Relaxed structures from a DFT study of the Sb vacancy at the Al core of the 30° Shockley partial in AlSb (F-43m)

They can include metastable forms and reference structures, such as a clean host or a free molecule. Learned potentials proposed many of the starting structures, and made any amorphous part.

The defect in the dipole's cell (Al288Sb287, charge -3), relaxed in r2SCAN:
575
Lattice="23.3494 -21.4254 1.0394 22.1577 21.4254 -0.9375 0 0 17.4789" pbc="T T T"
Sb 13.599 10.268 -0.378
Al 31.291 11.13 -0.333
Sb 18.731 6.683 -0.203
Sb 26.313 6.654 -0.187
Al 28.831 7.535 -0.248
Al 21.263 7.559 -0.175
Sb 21.226 10.234 -0.181
Sb 28.789 10.213 -0.245
Al 23.752 11.116 -0.183
Al 16.14 11.152 -0.243
Sb 16.158 13.828 -0.204
Al 26.266 14.681 -0.176
Al 18.807 4.011 -0.138
Sb 23.749 13.793 -0.138
Al 18.695 14.702 -0.137
Sb 26.295 17.359 -0.09
Al 16.576 0.458 0.047
Sb 18.77 17.378 -0.042
Al 21.306 18.276 -0.026
Sb 14.119 -0.487 0.138
Al 14.14 -3.17 0.3
Al 29.304 -3.17 0.317
Sb 31.89 -7.555 0.452
Al 11.68 -6.872 0.501
Sb 11.71 -4.24 0.51
Al 34.368 -3.688 0.509
Sb 9.131 -7.637 0.643
Al 34.331 -6.334 0.675
Al 6.637 -3.153 0.776
Sb 6.695 -0.458 0.935
Al 36.822 -3.021 1.084
Al 4.244 0.484 1.05
Sb 44.89 -0.467 1.176
Al 42.38 0.434 1.248
Sb 4.605 3.141 1.324
Sb 37.242 -0.366 1.426
Al 7.173 4.02 1.398
Sb 7.236 6.696 1.498
Al 37.569 4.056 1.615
Sb 37.614 6.726 1.653
Al 9.787 7.573 1.708
Sb 12.44 3.078 1.83
Sb 35.07 3.232 1.78
Al 32.584 7.604 1.796
Sb 32.563 10.27 1.828
Al 12.342 11.212 1.788
Sb 32.876 -0.829 1.898
Sb 14.908 6.688 1.877
Sb 30.096 6.654 1.927
Al 27.53 11.102 1.949
Sb 10.436 -0.669 2
Sb 27.668 3.081 2.048
Al 14.969 4.013 1.956
Al 30.185 3.967 1.98
Sb 22.528 6.664 2.017
Al 25.053 7.544 2
Al 17.446 7.576 1.968
Sb 25.011 10.22 1.997
Sb 17.421 10.251 1.951
Al 19.955 11.132 2.002
Sb 19.967 13.808 2.047
Sb 27.516 13.777 1.99
Al 27.855 0.396 2.143
Sb 20.081 3.11 2.068
Al 22.61 3.988 2.073
Al 22.493 14.694 2.058
Al 25.072 18.277 2.122
Sb 25.322 -0.471 2.203
Al 20.247 0.441 2.239
Sb 22.551 17.372 2.151
Sb 17.734 -0.451 2.292
Al 12.82 0.452 2.255
Sb 20.389 -18.305 2.401
Al 22.904 -17.399 2.364
Sb 22.982 -14.723 2.445
Al 22.989 -6.691 2.447
Sb 22.93 -4.018 2.371
Sb 30.816 -3.957 2.391
Al 17.878 -3.125 2.403
Al 25.465 -3.148 2.37
Al 17.961 -13.813 2.508
Al 25.508 -13.827 2.455
Sb 25.537 -11.155 2.484
Sb 17.97 -11.139 2.534
Al 20.487 -10.252 2.486
Al 28.068 -10.254 2.532
Sb 20.465 -7.578 2.466
Sb 28.065 -7.591 2.5
Sb 15.375 -4.033 2.5
Al 34.968 0.658 2.525
Al 15.415 -6.71 2.551
Al 30.571 -6.587 2.57
Al 10.395 -3.284 2.621
Sb 33.165 -11.166 2.696
Al 12.929 -10.296 2.674
Sb 12.916 -7.63 2.711
Sb 35.688 -7.542 2.771
Al 7.867 -6.762 2.842
Sb 7.882 -4.095 2.908
Al 38.224 -6.67 3.009
Al 8.16 0.46 3.005
Sb 38.328 -3.998 3.127
Al 40.867 -3.155 3.206
Sb 3.077 -0.464 3.243
Al 0.579 0.452 3.309
Sb 41.155 -0.48 3.424
Al 38.657 0.408 3.549
Sb 8.499 3.085 3.566
Sb 38.802 3.111 3.764
Al 11.077 3.922 3.947
Sb 11.073 6.622 3.923
Al 36.355 7.591 3.856
Al 33.858 4.134 3.97
Sb 33.822 6.786 3.982
Al 13.611 7.564 4.044
Sb 13.608 10.249 3.994
Al 31.304 11.129 4.033
Al 31.656 0.194 4.083
Sb 31.46 2.963 4.098
Al 28.84 7.545 4.114
Sb 28.795 10.224 4.123
Al 16.143 11.149 4.13
Sb 16.256 3.115 4.182
Al 18.795 4.001 4.234
Al 26.406 3.973 4.223
Sb 18.722 6.675 4.166
Sb 26.323 6.655 4.179
Al 21.255 7.557 4.195
Sb 21.225 10.234 4.187
Al 23.752 11.119 4.187
Sb 16.16 13.828 4.161
Sb 23.759 13.799 4.23
Al 18.698 14.698 4.241
Al 26.28 14.69 4.192
Sb 29.086 -0.522 4.339
Sb 23.884 3.097 4.264
Sb 18.778 17.373 4.348
Sb 26.336 17.373 4.276
Sb 21.546 -0.458 4.411
Al 24.061 0.421 4.376
Al 16.41 0.451 4.444
Al 21.304 18.273 4.359
Sb 24.16 -18.293 4.543
Al 29.354 -3.209 4.464
Al 21.666 -3.132 4.546
Al 19.137 -17.401 4.606
Al 26.694 -17.383 4.556
Sb 26.779 -14.708 4.643
Al 21.724 -13.824 4.638
Sb 24.252 -7.583 4.643
Sb 19.149 -4.021 4.585
Sb 26.771 -4.029 4.562
Sb 34.549 -3.908 4.636
Sb 13.878 -0.469 4.565
Sb 19.209 -14.72 4.677
Al 29.319 -13.808 4.711
Sb 21.744 -11.147 4.668
Sb 29.367 -11.131 4.727
Al 16.71 -10.263 4.731
Al 24.27 -10.256 4.664
Sb 16.691 -7.59 4.72
Al 19.205 -6.695 4.653
Al 26.787 -6.698 4.659
Al 14.095 -3.14 4.674
Sb 14.206 -11.173 4.825
Al 31.907 -10.202 4.848
Sb 31.943 -7.522 4.764
Al 11.619 -6.7 4.878
Al 34.502 -6.547 4.949
Sb 11.586 -4 4.894
Sb 9.124 -7.624 5.012
Al 6.702 -3.158 5.14
Sb 6.973 -0.474 5.246
Al 35.087 0.678 5.157
Al 37.025 -3.189 5.347
Al 4.441 0.454 5.382
Sb 44.824 -0.467 5.576
Sb 37.4 -0.512 5.718
Al 42.321 0.438 5.655
Sb 4.635 3.127 5.683
Al 7.191 4.01 5.747
Sb 7.247 6.69 5.855
Al 37.588 4.073 5.958
Sb 37.618 6.738 6.025
Sb 35.11 3.199 6.102
Al 9.794 7.566 6.069
Sb 12.399 3.051 6.224
Al 32.577 7.604 6.189
Sb 32.559 10.269 6.207
Al 12.351 11.174 6.165
Al 30.191 3.923 6.26
Al 14.948 3.984 6.339
Sb 30.1 6.622 6.273
Sb 14.898 6.664 6.258
Al 17.438 7.561 6.34
Sb 17.422 10.238 6.321
Al 27.527 11.1 6.317
Sb 32.953 -0.469 6.382
Sb 20.085 3.112 6.434
Sb 27.667 3.07 6.403
Al 22.612 3.99 6.437
Sb 22.529 6.665 6.383
Al 25.054 7.542 6.362
Sb 25.008 10.218 6.365
Al 19.956 11.122 6.374
Sb 19.974 13.798 6.417
Sb 27.509 13.773 6.366
Al 22.5 14.691 6.426
Al 27.833 0.386 6.505
Sb 22.567 17.369 6.52
Al 25.086 18.281 6.482
Sb 17.761 -0.456 6.593
Sb 25.305 -0.476 6.581
Al 20.267 0.442 6.568
Al 22.9 -17.393 6.739
Sb 22.939 -4.019 6.742
Al 25.478 -3.149 6.72
Sb 20.382 -18.302 6.777
Sb 22.983 -14.716 6.816
Al 25.51 -13.812 6.826
Sb 20.463 -7.577 6.843
Al 22.988 -6.692 6.82
Sb 15.375 -4.04 6.84
Sb 30.633 -3.991 6.777
Al 17.877 -3.129 6.756
Al 33.226 -3.126 6.774
Al 12.665 0.433 6.808
Al 17.967 -13.81 6.875
Sb 17.971 -11.137 6.909
Sb 25.548 -11.138 6.852
Al 20.488 -10.251 6.858
Al 28.086 -10.241 6.898
Sb 28.094 -7.567 6.86
Al 15.419 -6.716 6.905
Al 30.645 -6.663 6.923
Al 12.927 -10.304 7.008
Sb 12.917 -7.638 7.005
Sb 33.167 -11.17 7.06
Sb 35.721 -7.575 7.164
Al 7.86 -6.772 7.221
Al 10.367 -3.279 7.197
Sb 7.858 -4.109 7.316
Al 38.258 -6.702 7.403
Sb 38.341 -4.026 7.537
Sb 3.126 -0.458 7.539
Al 40.875 -3.144 7.592
Al 0.624 0.453 7.63
Al 8 0.489 7.562
Sb 10.368 -0.662 7.813
Sb 41.041 -0.459 7.831
Al 38.514 0.455 7.948
Sb 8.46 3.116 7.958
Sb 38.776 3.135 8.134
Al 36.352 7.606 8.226
Al 11.054 3.936 8.33
Al 33.872 4.028 8.314
Sb 11.063 6.632 8.298
Sb 33.848 6.709 8.339
Al 13.606 7.56 8.421
Sb 13.611 10.246 8.378
Al 31.289 11.126 8.401
Al 31.634 0.418 8.53
Sb 31.399 3.094 8.488
Sb 26.315 6.647 8.543
Sb 18.729 6.683 8.539
Al 28.836 7.521 8.464
Sb 28.79 10.202 8.482
Al 16.153 11.13 8.505
Sb 16.181 13.806 8.548
Sb 16.278 3.116 8.553
Sb 23.881 3.093 8.63
Al 18.806 4.011 8.601
Al 26.406 3.968 8.584
Al 21.262 7.559 8.566
Sb 21.225 10.234 8.562
Al 23.751 11.115 8.558
Sb 23.747 13.792 8.606
Al 18.714 14.694 8.611
Al 26.265 14.682 8.565
Sb 29.111 -0.473 8.707
Al 24.023 0.417 8.746
Sb 18.795 17.371 8.718
Sb 26.294 17.359 8.655
Al 21.325 18.276 8.727
Sb 21.5 -0.457 8.785
Al 16.575 0.459 8.788
Sb 24.172 -18.293 8.905
Al 26.706 -17.386 8.913
Sb 26.765 -4.018 8.932
Al 21.653 -3.13 8.908
Al 29.319 -3.143 8.934
Sb 14.118 -0.487 8.877
Al 19.132 -17.405 8.98
Sb 19.206 -14.723 9.048
Sb 26.783 -14.711 9.004
Al 21.723 -13.825 9.009
Sb 21.751 -11.147 9.037
Al 24.277 -10.252 9.034
Sb 24.269 -7.577 9.008
Al 19.19 -6.691 9.024
Al 26.808 -6.692 9.028
Sb 19.132 -4.015 8.952
Al 14.137 -3.17 9.039
Al 29.326 -13.825 9.075
Sb 29.362 -11.143 9.097
Al 16.699 -10.26 9.101
Sb 16.674 -7.585 9.093
Sb 14.183 -11.144 9.197
Al 31.906 -10.24 9.223
Sb 31.916 -7.553 9.162
Al 11.678 -6.873 9.238
Sb 11.707 -4.241 9.248
Sb 34.466 -3.916 9.162
Al 34.459 -6.611 9.302
Sb 9.129 -7.64 9.38
Al 6.637 -3.152 9.518
Al 37.018 -3.093 9.692
Sb 6.697 -0.458 9.677
Al 4.247 0.485 9.793
Sb 44.89 -0.465 9.916
Al 42.38 0.437 9.982
Sb 37.199 -0.421 10.12
Sb 4.607 3.142 10.065
Al 7.174 4.019 10.139
Sb 7.236 6.697 10.24
Al 37.571 4.063 10.353
Sb 37.612 6.731 10.393
Sb 35.067 3.243 10.527
Al 9.789 7.564 10.45
Al 32.585 7.604 10.528
Al 12.342 11.192 10.535
Sb 12.441 3.077 10.571
Sb 14.908 6.689 10.633
Sb 32.562 10.269 10.563
Sb 10.437 -0.67 10.74
Al 14.97 4.012 10.703
Al 30.166 3.985 10.691
Sb 30.091 6.666 10.65
Al 25.057 7.539 10.733
Al 17.448 7.572 10.714
Sb 17.423 10.247 10.707
Sb 25.013 10.216 10.734
Al 19.957 11.129 10.749
Al 27.532 11.097 10.679
Sb 27.518 13.773 10.726
Sb 32.741 -0.466 10.808
Sb 20.083 3.11 10.805
Sb 27.657 3.089 10.78
Al 22.613 3.986 10.808
Sb 22.531 6.661 10.754
Sb 19.965 13.805 10.803
Al 22.493 14.692 10.805
Sb 25.303 -0.469 10.935
Al 27.823 0.41 10.881
Sb 22.552 17.37 10.908
Al 25.074 18.276 10.87
Sb 17.737 -0.451 11.03
Al 20.251 0.44 10.974
Al 12.822 0.451 10.995
Sb 20.393 -18.304 11.141
Al 22.91 -17.396 11.104
Sb 22.93 -4.019 11.101
Al 17.877 -3.125 11.139
Al 25.462 -3.142 11.094
Sb 22.987 -14.718 11.184
Al 17.963 -13.814 11.246
Al 25.515 -13.821 11.194
Sb 25.546 -11.145 11.223
Al 20.488 -10.252 11.223
Sb 20.467 -7.578 11.203
Sb 28.077 -7.577 11.238
Al 22.992 -6.692 11.183
Sb 15.374 -4.032 11.238
Sb 30.571 -4.007 11.2
Sb 17.97 -11.14 11.273
Al 28.082 -10.252 11.272
Al 15.414 -6.709 11.29
Al 30.62 -6.681 11.327
Al 33.113 -3.088 11.294
Sb 33.163 -11.169 11.444
Al 12.928 -10.294 11.412
Sb 12.914 -7.628 11.45
Al 10.396 -3.285 11.361
Al 35.049 0.701 11.354
Sb 35.7 -7.542 11.544
Al 7.868 -6.763 11.579
Sb 7.883 -4.096 11.648
Al 8.162 0.46 11.746
Al 38.252 -6.698 11.761
Sb 38.3 -4.021 11.876
Al 40.861 -3.155 11.945
Sb 3.075 -0.464 11.984
Al 0.578 0.452 12.05
Sb 41.14 -0.48 12.154
Al 38.631 0.381 12.268
Sb 8.501 3.086 12.306
Sb 38.793 3.092 12.492
Al 36.359 7.602 12.597
Al 11.079 3.923 12.688
Al 33.863 4.161 12.723
Sb 11.073 6.624 12.666
Sb 33.823 6.807 12.722
Al 13.603 7.583 12.792
Al 28.836 7.553 12.847
Sb 13.59 10.279 12.762
Al 31.305 11.131 12.769
Sb 16.26 3.112 12.924
Sb 31.413 3.11 12.869
Sb 18.727 6.672 12.91
Sb 26.322 6.656 12.916
Al 21.261 7.553 12.936
Sb 21.23 10.23 12.93
Sb 28.794 10.229 12.857
Al 23.757 11.115 12.926
Al 16.135 11.154 12.878
Sb 16.138 13.835 12.938
Al 26.284 14.686 12.931
Al 31.506 0.411 13.005
Sb 23.882 3.097 13.003
Al 18.8 3.998 12.975
Al 26.402 3.977 12.968
Sb 23.763 13.795 12.972
Al 18.681 14.701 12.989
Sb 26.341 17.369 13.018
Sb 21.544 -0.458 13.149
Sb 29.008 -0.472 13.115
Al 24.058 0.424 13.124
Sb 18.736 17.377 13.106
Al 21.277 18.272 13.103
Al 16.414 0.449 13.184
Sb 24.16 -18.294 13.283
Al 19.132 -17.411 13.342
Al 26.694 -17.384 13.297
Sb 19.148 -4.021 13.319
Sb 26.72 -4.025 13.308
Al 21.664 -3.131 13.28
Sb 13.88 -0.468 13.304
Sb 19.206 -14.727 13.415
Sb 26.777 -14.709 13.384
Al 21.722 -13.827 13.376
Sb 21.744 -11.149 13.406
Al 24.27 -10.256 13.404
Sb 24.256 -7.582 13.38
Al 19.206 -6.694 13.39
Al 26.791 -6.697 13.412
Al 14.097 -3.139 13.413
Al 29.258 -3.139 13.36
Al 29.317 -13.812 13.454
Sb 29.357 -11.134 13.474
Al 16.713 -10.26 13.469
Sb 16.692 -7.588 13.458
Sb 14.207 -11.164 13.564
Al 31.9 -10.227 13.604
Sb 31.911 -7.54 13.551
Al 11.62 -6.699 13.617
Sb 11.588 -4 13.633
Sb 34.425 -3.873 13.605
Sb 9.125 -7.623 13.749
Al 34.448 -6.574 13.705
Al 6.705 -3.158 13.881
Sb 6.973 -0.474 13.985
Al 35.078 0.693 13.972
Al 37.018 -3.118 14.074
Al 4.44 0.454 14.121
Sb 44.812 -0.469 14.311
Al 42.308 0.435 14.396
Sb 4.636 3.126 14.423
Sb 37.406 -0.477 14.48
Al 7.192 4.012 14.487
Sb 7.247 6.691 14.597
Al 37.592 4.073 14.693
Sb 37.62 6.739 14.762
Al 9.794 7.573 14.812
Sb 35.106 3.226 14.855
Al 32.577 7.621 14.934
Sb 32.56 10.282 14.947
Al 12.318 11.262 14.917
Sb 12.4 3.052 14.963
Sb 14.897 6.67 14.996
Sb 30.085 6.675 15.028
Sb 32.893 -0.372 15.139
Al 14.948 3.988 15.076
Al 30.155 3.994 15.053
Sb 22.533 6.663 15.125
Al 25.057 7.541 15.105
Al 17.439 7.565 15.079
Sb 17.419 10.242 15.064
Sb 25.012 10.217 15.105
Al 19.955 11.124 15.112
Al 27.53 11.097 15.059
Sb 27.513 13.771 15.105
Sb 20.089 3.11 15.175
Sb 27.651 3.088 15.159
Al 22.616 3.988 15.183
Sb 19.97 13.801 15.157
Al 22.497 14.691 15.163
Al 25.082 18.28 15.217
Sb 17.764 -0.458 15.333
Sb 25.287 -0.469 15.337
Al 20.269 0.44 15.311
Al 27.808 0.407 15.324
Sb 22.56 17.369 15.253
Sb 20.377 -18.305 15.515
Al 22.896 -17.395 15.477
Sb 22.92 -4.019 15.481
Al 17.881 -3.13 15.495
Al 25.45 -3.143 15.486
Al 12.666 0.433 15.547
Sb 22.979 -14.718 15.555
Al 17.968 -13.809 15.614
Al 25.506 -13.814 15.567
Sb 17.972 -11.136 15.647
Sb 25.542 -11.139 15.593
Al 20.488 -10.251 15.597
Al 28.078 -10.239 15.649
Sb 20.463 -7.577 15.58
Sb 28.082 -7.564 15.613
Al 15.422 -6.713 15.644
Al 22.987 -6.692 15.56
Sb 15.378 -4.039 15.579
Sb 30.563 -3.963 15.571
Al 12.93 -10.298 15.749
Sb 12.92 -7.634 15.744
Al 30.623 -6.64 15.719
Sb 33.161 -11.163 15.814
Al 33.102 -2.99 15.796
Al 10.37 -3.279 15.937
Sb 35.623 -7.462 15.994
Al 7.863 -6.773 15.96
Sb 7.862 -4.11 16.055
Al 38.19 -6.658 16.154
Sb 38.199 -3.986 16.336
Al 40.778 -3.148 16.336
Sb 3.12 -0.458 16.275
Al 8 0.489 16.301
Al 0.616 0.45 16.366
Sb 10.368 -0.661 16.551
Sb 41.044 -0.467 16.574
Al 38.534 0.463 16.732
Sb 8.461 3.117 16.697
Sb 38.781 3.145 16.869
Sb 11.063 6.636 17.037
Al 36.358 7.609 16.967
Al 11.055 3.94 17.068
Al 33.863 4.053 17.073
Sb 33.849 6.729 17.08
Al 13.601 7.58 17.148
Sb 31.391 3.128 17.236
Sb 16.279 3.114 17.289
Al 26.403 3.976 17.347
Al 31.694 0.464 17.395
Sb 23.881 3.094 17.379
Sb 21.496 -0.458 17.532
Sb 29.152 -0.477 17.462
Al 24.019 0.418 17.508
Sb 24.167 -18.297 17.643
Al 19.132 -17.4 17.719
Al 26.701 -17.391 17.652
Sb 26.776 -14.718 17.743
Al 21.722 -13.824 17.749
Sb 24.261 -7.579 17.749
Sb 19.131 -4.016 17.695
Sb 26.742 -4.011 17.678
Al 21.651 -3.13 17.657
Sb 19.206 -14.719 17.788
Al 29.316 -13.829 17.815
Sb 29.35 -11.154 17.84
Sb 21.747 -11.147 17.777
Al 16.702 -10.257 17.841
Al 24.272 -10.253 17.777
Sb 16.675 -7.583 17.832
Al 19.192 -6.691 17.764
Al 26.794 -6.683 17.785
Sb 14.187 -11.142 17.936
Al 31.882 -10.223 17.968
